{"compound": "LiIr", "space_group": "P-6m2, no. 187", "system": "r²SCAN geometry", "method": "r²SCAN + Boltzmann transport with a constant mean free path", "remark": "this method missed its lab check; so anisotropic that a polycrystal's value can lie far from the mean; numerically unsure, as it hardly conducts in one direction", "normal Hall coefficient at 295 K (low field along a, negative for n-type conduction) [×10⁻¹⁰ m³/C]": 1.41, "295 K low-field ordinary Hall coefficient (B along c, electrons negative, holes positive) [×10⁻¹⁰ m³/C]": 1.15, "directional mean of the ordinary Hall coefficient for ω_cτ ≪ 1 at 295 K (R_H < 0 for electrons) [×10⁻¹⁰ m³/C]": 1.32}
{"compound": "Li2AuGa", "space_group": "F-43m, no. 216", "system": "r²SCAN geometry", "method": "PBEsol + Boltzmann transport with a constant mean free path", "remark": "the same calculation in r2SCAN missed its lab check", "ordinary low-field Hall coefficient R_H at 295 K (negative for electrons) [×10⁻¹⁰ m³/C]": 0.540}
{"compound": "KHg2", "space_group": "Imma, no. 74", "system": "relaxed using the r2SCAN functional, a the shortest axis and c the longest", "method": "LAK + Boltzmann transport with a constant mean free path", "remark": "the same calculation in r2SCAN missed its lab check", "normal Hall coefficient at 295 K (low field along a, negative for n-type conduction) [×10⁻¹⁰ m³/C]": -3.08, "normal Hall coefficient at 295 K (low field along b, negative for n-type conduction) [×10⁻¹⁰ m³/C]": -4.63, "295 K low-field ordinary Hall coefficient (B along c, electrons negative, holes positive) [×10⁻¹⁰ m³/C]": -2.99, "directional mean of the ordinary Hall coefficient for ω_cτ ≪ 1 at 295 K (R_H < 0 for electrons) [×10⁻¹⁰ m³/C]": -3.57}
{"compound": "La3Os", "space_group": "Pnma, no. 62", "system": "r2SCAN cell and atomic positions, with b > a > c", "method": "r²SCAN+SOC + Boltzmann transport with a constant mean free path", "remark": "the same calculation in r2SCAN missed its lab check", "normal Hall coefficient at 295 K (low field along a, negative for n-type conduction) [×10⁻¹⁰ m³/C]": -8.86, "normal Hall coefficient at 295 K (low field along b, negative for n-type conduction) [×10⁻¹⁰ m³/C]": -3.41, "295 K low-field ordinary Hall coefficient (B along c, electrons negative, holes positive) [×10⁻¹⁰ m³/C]": -6.19, "directional mean of the ordinary Hall coefficient for ω_cτ ≪ 1 at 295 K (R_H < 0 for electrons) [×10⁻¹⁰ m³/C]": -6.16}